compound & symmetry & theory & result \\
\hline
Co1 K3 O3 & P63/m & hybrid DFT (HSE06) & theoretical minimum direct band gap 3.59 eV \\
As1 Ba2 In1 Sb1 & P21/m & r2SCAN+rVV10 & ratio of absorption cross-section to particle volume for a small sphere suspended in water at wavelengths of 400 to 700 nm 11 μm²/μm³; ratio of absorption cross-section to particle volume for a small sphere suspended in water at wavelengths of 700 to 1350 nm 3.8 μm²/μm³ \\